First-principles data

When C14H19N7 [#2] is calculated with r²SCAN+rVV10, the carbon 2p occupation number per atom is 2.9, the DOS-weighted average of E − E_VBM over occupied C 2p states is -5.05 eV, the hydrogen 1s occupation number per atom is 0.7, the DOS-weighted average of E − E_VBM over occupied H 1s states is -5.97 eV, the nitrogen 2p occupation number per atom is 3.2 and the DOS-weighted average of E − E_VBM over occupied N 2p states is -4.38 eV. We ran DFT (r2SCAN) on intermetallic La8PdGa2 [#12] and found that its lanthanum 5d occupation number per atom is 2.2, its centre of gravity of the occupied La 5d states with respect to the Fermi energy is -1.26 eV, its lanthanum 4f occupation number per atom is 0.1, its centre of gravity of the occupied La 4f states with respect to the Fermi energy is -0.98 eV, its palladium 4d occupation number per atom is 9.2 and its centre of gravity of the occupied Pd 4d states with respect to the Fermi energy is -3.51 eV. When strontium cerium hafnium arsenide (Sr2CeHfAs4) [#10] is calculated with r²SCAN+rVV10, the cerium 5d occupation number per atom is 2.3, the cerium 4f occupation number per atom is 1.0, the DOS-weighted average of E − E_VBM over occupied Ce 4f states is -0.76 eV, the hafnium 5d occupation number per atom is 2.7, the arsenic 4s occupation number per atom is 1.6 and the DOS-weighted average of E − E_VBM over occupied As 4s states is -9.88 eV. When RuRh9Pt2 [P4/mmm] is calculated with DFT (r2SCAN), the ruthenium 4d occupation number per atom is 7.1, the centre of gravity of the occupied Ru 4d states with respect to the Fermi energy is -3.14 eV, the rhodium 4d occupation number per atom is 8.1, the centre of gravity of the occupied Rh 4d states with respect to the Fermi energy is -3.10 eV, the platinum 5d occupation number per atom is 8.8 and the centre of gravity of the occupied Pt 5d states with respect to the Fermi energy is -4.02 eV. We ran DFT (r2SCAN) on tantalum ruthenium gallium boride (Ta2Ru5GaB2) [#127] and found that its gallium 4p occupation number per atom is 2.2, its centre of gravity of the occupied Ga 4p states with respect to the Fermi energy is -3.64 eV, its boron 2p occupation number per atom is 2.4 and its centre of gravity of the occupied B 2p states with respect to the Fermi energy is -4.59 eV. When Mg3Co2P2 [Cmcm] is calculated with DFT (r2SCAN), the cobalt 3d occupation number per atom is 8.2, the centre of gravity of the occupied Co 3d states with respect to the Fermi energy is -1.84 eV, the phosphorus 3p occupation number per atom is 4.4 and the centre of gravity of the occupied P 3p states with respect to the Fermi energy is -4.69 eV. We ran DFT (r2SCAN) on SrLa5In4 [P4/mmm] and found that its indium 5p occupation number per atom is 1.9 and its centre of gravity of the occupied In 5p states with respect to the Fermi energy is -1.47 eV. We ran r²SCAN+U on Yb2Co(SO4)2(TeO3)2 [#2] and found that its oxygen 2p occupation number per atom is 4.9 and its DOS-weighted average of E − E_VBM over occupied O 2p states is -3.40 eV. We ran r²SCAN+rVV10 on N2S3O5 [P21/c] and found that its nitrogen 2p occupation number per atom is 3.7, its DOS-weighted average of E − E_VBM over occupied N 2p states is -2.75 eV, its sulfur 3p occupation number per atom is 1.8, its DOS-weighted average of E − E_VBM over occupied S 3p states is -5.39 eV, its oxygen 2p occupation number per atom is 4.7 and its DOS-weighted average of E − E_VBM over occupied O 2p states is -2.93 eV. When intermetallic TaNi6Cu5 [#10] is calculated with DFT (r2SCAN), the tantalum 5d occupation number per atom is 4.2, the centre of gravity of the occupied Ta 5d states with respect to the Fermi energy is -3.51 eV, the nickel 3d occupation number per atom is 8.9, the centre of gravity of the occupied Ni 3d states with respect to the Fermi energy is -1.80 eV, the copper 3d occupation number per atom is 9.7 and the centre of gravity of the occupied Cu 3d states with respect to the Fermi energy is -3.04 eV. We ran DFT (r2SCAN) on BaEuCu2S2F2 [#99] and found that its barium 5p occupation number per atom is 5.9, its DOS-weighted average of E − E_VBM over occupied Ba 5p states is -14.46 eV, its europium 5d occupation number per atom is 0.9, its DOS-weighted average of E − E_VBM over occupied Eu 5d states is -5.91 eV, its europium 4f occupation number per atom is 7.0 and its DOS-weighted average of E − E_VBM over occupied Eu 4f states is -0.13 eV. When Ni4B2S6O25 [#147] is calculated with r²SCAN+U, the nickel 3d occupation number per atom is 8.2, the DOS-weighted average of E − E_VBM over occupied Ni 3d states is -2.45 eV, the boron 2p occupation number per atom is 1.2, the DOS-weighted average of E − E_VBM over occupied B 2p states is -7.34 eV, the sulfur 3p occupation number per atom is 1.2 and the DOS-weighted average of E − E_VBM over occupied S 3p states is -6.67 eV. We ran DFT (r2SCAN) on intermetallic Pt6Zn5Ga [#71] and found that its platinum 5d occupation number per atom is 9.2, its centre of gravity of the occupied Pt 5d states with respect to the Fermi energy is -3.62 eV, its zinc 3d occupation number per atom is 10, its centre of gravity of the occupied Zn 3d states with respect to the Fermi energy is -7.58 eV, its gallium 4s occupation number per atom is 1.3 and its centre of gravity of the occupied Ga 4s states with respect to the Fermi energy is -7.84 eV. When CeMoBO6 [#14] is calculated with r²SCAN+U, the cerium 5d occupation number per atom is 1.0, the DOS-weighted average of E − E_VBM over occupied Ce 5d states is -5.25 eV, the cerium 4f occupation number per atom is 1.2, the DOS-weighted average of E − E_VBM over occupied Ce 4f states is -0.26 eV, the molybdenum 4d occupation number per atom is 3.3 and the DOS-weighted average of E − E_VBM over occupied Mo 4d states is -6.12 eV. We ran DFT (r2SCAN) on Ta5Mo4Pd [P4/mmm] and found that its tantalum 5d occupation number per atom is 3.8, its centre of gravity of the occupied Ta 5d states with respect to the Fermi energy is -2.37 eV, its molybdenum 4d occupation number per atom is 5.4, its centre of gravity of the occupied Mo 4d states with respect to the Fermi energy is -2.17 eV, its palladium 4d occupation number per atom is 9.1 and its centre of gravity of the occupied Pd 4d states with respect to the Fermi energy is -4.24 eV. We ran DFT (r2SCAN) on Ca2Zn5Al3 [Ibam] and found that its zinc 3d occupation number per atom is 10, its centre of gravity of the occupied Zn 3d states with respect to the Fermi energy is -7.51 eV, its aluminum 3p occupation number per atom is 3.3 and its centre of gravity of the occupied Al 3p states with respect to the Fermi energy is -2.52 eV.